With r2SCAN+rVV10, we obtain for interstitial H in ZnInSbTe (space group Pmn21) a binding energy of one added H atom of -1.81 eV, a volume that one added H atom takes up of 23.1 Å³ and a change of the cell's net moment with one H atom added of 0.00 μB.